First-principles data

formula	space group	functional	result
Ba8Bi4H2O	I4/mmm	r2SCAN + SOC	valence-band spin-splitting energy 0.00 meV; valence-band spin-splitting coefficient α 0.00 eV Å; SOC-induced conduction-band spin splitting 0.00 meV; conduction-band spin-splitting coefficient α 0.00 eV Å
ZnHCl	P21/c	r2SCAN + SOC	valence-band spin-splitting energy 0.00 meV; valence-band spin-splitting coefficient α 0.00 eV Å; SOC-induced conduction-band spin splitting 0.00 meV; conduction-band spin-splitting coefficient α 0.00 eV Å
Bi2Te2BrCl	P3m1	r2SCAN + SOC	valence-band spin-splitting energy 170 meV; SOC-induced conduction-band spin splitting 110 meV; conduction-band spin-splitting coefficient α 1.9 eV Å
PbSe	P63mc	r2SCAN + SOC	valence-band spin-splitting energy 270 meV; valence-band spin-splitting coefficient α 1.4 eV Å; SOC-induced conduction-band spin splitting 7 meV; conduction-band spin-splitting coefficient α 0.45 eV Å
cesium potassium phosphide Cs2KP	P63/mmc	r2SCAN + SOC	valence-band spin-splitting energy 0.00 meV; valence-band spin-splitting coefficient α 0.00 eV Å; SOC-induced conduction-band spin splitting 0.00 meV; conduction-band spin-splitting coefficient α 0.00 eV Å
PbFCl-type CaHBr	-	r2SCAN + SOC	valence-band spin-splitting energy 0.00 meV; valence-band spin-splitting coefficient α 0.00 eV Å; SOC-induced conduction-band spin splitting 0.00 meV; conduction-band spin-splitting coefficient α 0.00 eV Å
MgKP3O9	R3	r2SCAN + SOC	valence-band spin-splitting energy 5 meV; SOC-induced conduction-band spin splitting 0.00 meV
C14H12CdN4OS2	C2/c	r2SCAN + SOC	valence-band spin-splitting energy 0.00 meV; valence-band spin-splitting coefficient α 0.00 eV Å; SOC-induced conduction-band spin splitting 0.00 meV; conduction-band spin-splitting coefficient α 0.00 eV Å
gallium sulfide Ga2S3	Cm	r2SCAN + SOC	valence-band spin-splitting energy 0.00 meV; SOC-induced conduction-band spin splitting 0.00 meV
CsAuS2O8	P21/c	r2SCAN + SOC	valence-band spin-splitting energy 0.00 meV; valence-band spin-splitting coefficient α 0.00 eV Å; SOC-induced conduction-band spin splitting 0.00 meV; conduction-band spin-splitting coefficient α 0.00 eV Å
lithium aluminum tin oxide LiAlSnO4	Imma	r2SCAN + SOC	valence-band spin-splitting energy 0.00 meV; valence-band spin-splitting coefficient α 0.00 eV Å; SOC-induced conduction-band spin splitting 0.00 meV; conduction-band spin-splitting coefficient α 0.00 eV Å
sodium molybdenum oxide Na2Mo4O13	P-1	r2SCAN + SOC	valence-band spin-splitting energy 0.00 meV; valence-band spin-splitting coefficient α 0.00 eV Å; SOC-induced conduction-band spin splitting 0.00 meV; conduction-band spin-splitting coefficient α 0.00 eV Å
C14H14N2O5	P-1	r2SCAN + SOC	valence-band spin-splitting energy 0.00 meV; valence-band spin-splitting coefficient α 0.00 eV Å; SOC-induced conduction-band spin splitting 0.00 meV; conduction-band spin-splitting coefficient α 0.00 eV Å
BaCu2Te2Se6	P-1	r2SCAN + SOC	valence-band spin-splitting energy 0.00 meV; valence-band spin-splitting coefficient α 0.00 eV Å; SOC-induced conduction-band spin splitting 0.00 meV; conduction-band spin-splitting coefficient α 0.00 eV Å
barium zirconium sulfide Ba6ZrS8	Fm-3m	r2SCAN + SOC	valence-band spin-splitting energy 0.00 meV; valence-band spin-splitting coefficient α 0.00 eV Å; split-off gap in the conduction band 0.014 eV; SOC-induced conduction-band spin splitting 0.00 meV; conduction-band spin-splitting coefficient α 0.00 eV Å
orthorhombic perovskite GaLaO3	-	r2SCAN + SOC	valence-band spin-splitting energy 0.00 meV; valence-band spin-splitting coefficient α 0.00 eV Å; SOC-induced conduction-band spin splitting 0.00 meV; conduction-band spin-splitting coefficient α 0.00 eV Å